First-principles data

Formula & Space group & Case & Method & Remark & Result & expt. \\
\hline
Si$_8$Ge$_6$SnC & Cm & - & BLYP & - & mean density of states in a window of roughly ±0.4 eV centred on E$_F$ 0.091 states/eV per atom & - \\
TiNbSi$_4$ & Pmma & (100) face, 7.1 Å slab & DFT-LDA & - & vacuum work function 4.52 eV & - \\
CoNiSi$_2$ & - & (110) slab, t$_{film}$ ≈ 9 Å, surface ∥ parent {110}_tet, Fe replacing the outermost Co & GGA-PBE & - & net magnetization 0.19 μB/atom & - \\
SnO2 & P42/nmc & (100) surface, 10.8 Å film & DFT-LDA & - & E$_{vac}$ − E$_{CBM}$ 6.77 eV & SnO2 (P42/mnm): electron affinity 4.8 eV \\
Si$_5$C & I$\bar{4}$m2 & - & GGA-PBEsol & - & mean density of states in a window of roughly ±0.4 eV centred on E$_F$ 0.103 states/eV per atom & - \\
ordered Si$_{0.75}$Ge$_{0.25}$O$_2$ & C2/m & - & GGA-PBEsol & - & V/N 8.2 Å3/atom & - \\
low-temperature covellite (cupric sulfide) & - & (001) face, 13.7 Å slab & GGA-PBE & - & avg. NN distance r$_{NN}$ 2.218 Å; film thickness t from the outermost nuclear positions 10.90 Å; shortest nearest-neighbor distance 2.181 Å & - \\
Zr3Ta3Mo2Si4 & Amm2 & Mn substituting for Mo (next to 1 Mo, 4 Si, 6 Ta and 4 Zr), 1 in 4 & PET-OMat-S (machine-learned potential) & - & substitutional energy 0.80 eV & - \\
ordered Sc$_{0.5}$Al$_{0.5}$N & R$\bar{3}$m & - & GGA-PBEsol & - & computed energy band gap 0.45 eV & - \\
LaYSc2O6 & Cm & (010) surface, 5.1 Å film & GGA-PBEsol & - & ionisation energy 3.97 eV & - \\
stishovite (silicon(IV) oxide) & - & (001) face, 9.4 Å slab & BKS (force field) & - & E$_{surf}$ 4.34 J/m² & SiO2 (amorphous): mean surface energy 0.259 J/m² (296 K, heat of solution) \\
β-trisilicon tetranitride & P6$_3$/m & (0001) face, 7.3 Å slab & HSE & - & ionisation energy 6.61 eV & - \\
BaAg$_4$Sb$_2$ & R$\bar{3}$m & - & GGA-PBE & - & mean density of states in a window of roughly ±0.4 eV centred on E$_F$ 0.172 states/eV per atom & - \\
TaV & P2$_1$/m & (100) face, 11.0 Å slab & RPBE & - & mean density of states in a window of roughly ±0.2 eV centred on E$_F$ 1.556 states/eV per atom & - \\
Hf$_3$Ru$_3$BiAsP & P$\bar{6}$ & - & GGA-PBEsol & - & computed energy band gap 0.00 eV & - \\
Na$_2$SeO & P4/mmm & V$_{\mathrm{O}}^{0}$ defect, 32-atom cell, μ$_i$ = μ$_i$(pure element) & SevenNet-l3i5 (machine-learned potential) & - & formation energy -0.20 eV & - \\
TlInAl$_2$Br$_8$ & P$\bar{1}$ & 2D sheet, thickness of 2 layers & rev-vdW-DF2 & - & reciprocal of the direction-averaged inverse hole effective mass 0.862 m0 & - \\
Hf$_2$V$_2$CN$_3$ & C2/m & (010) face, 4.6 Å slab & PET-OMAD-S (machine-learned potential) & - & E$_{surf}$ 2.64 J/m² & - \\
Sn$_2$SiGe$_3$ & P3m1 & - & WC & doubtful: it includes the strain energy of another functional's geometry & formation energy 0.08 eV per atom & - \\
NbPSe & Immm & (100) surface, 8.6 Å film & rev-vdW-DF2 & - & mean density of states in a window of roughly ±0.2 eV centred on E$_F$ 0.528 states/eV per atom & - \\
wurtzite ZnTe & P63mc & (10-10) surface, 3.7 Å film & GGA-PBEsol & - & ionisation energy 5.38 eV & ZnTe (phase not stated): ionisation energy 5.76 eV (photothreshold) \\
Ba3SrS4 & Pm-3m & Mg substituting for Sr, 1 in 4 & rSCAN & doubtful: it includes the strain energy of another functional's geometry & substitutional energy 2.58 eV & - \\
cadmium difluoride (CdF$_2$) & I4/mmm & O$_{\mathrm{F}}$ defect, 6.25% O doping, -1.2% biaxial strain in the (001) plane & GGA-PBEsol & doubtful & length of lattice vector c 5.448 Å & - \\
Mg3CdZn4Se8 & P3m1 & - & PET-MAD-S 1.6 (machine-learned potential) & - & formation energy -1.06 eV per atom & - \\
ZrTaC$_2$ & R$\bar{3}$m & (10$\bar{1}$0) face, 4.6 Å slab & GGA-PBEsol & - & E$_{surf}$ 4.11 J/m² & - \\
Ca$_2$FeO$_3$Cl & P4/nmm & 2D sheet, 1 ML & PBE+D3(BJ) & - & vacuum work function 4.75 eV & - \\
ordered Mg$_{0.25}$Cd$_{0.5}$Zn$_{0.25}$S & P3m1 & (11$\bar{2}$0) face, 8.0 Å slab & PW91 & - & E$_{vac}$ − E$_{CBM}$ 3.71 eV & - \\
cubic gallium mononitride & - & (110) face, 7.9 Å slab & PBE0@PBE & - & computed E$_g$^dir 3.634 eV & bulk GaN (cubic, F-43m): band gap 3.3 eV \\
IrTeSe & Cm & - & r²SCAN & - & V/N 21.9 Å3/atom & - \\
ZrVS$_2$Se$_2$ & Pm & 2D sheet, thickness of 2 layers & PBE+D3(BJ) & doubtful & vacuum work function 5.41 eV & - \\
ordered ZnSe$_{0.5}$Te$_{0.5}$ & R3m & V$_{\mathrm{Te}}^{0}$ defect, cell size N$_{atoms}$ = 28 & HSE & - & computed widest band gap in the vicinity of the Fermi level 2.131 eV; computed energy gap between occupied and unoccupied states 2.131 eV & undoped ZnSe0.5Te0.5 (alloy, F-43m): band gap 2.3 eV \\
Ba$_2$SrTi$_3$O$_9$ & Cm & Zr$_{\mathrm{Ti}}$ defect (site 3 of 3), site fraction 1/6 & PBEsol0 & - & computed widest band gap in the vicinity of the Fermi level 4.422 eV; computed energy gap between occupied and unoccupied states 4.422 eV & - \\